{"formula": "monoclinic Ce₂ZrO₆", "sg": "C2/c, #15", "xc": "HSE06", "computed least direct gap [eV]": 3.70}
{"formula": "monoclinic FeGa(AsO₄)₂", "sg": "C2/m, #12", "xc": "r2SCAN+U", "bulk modulus [GPa]": 101}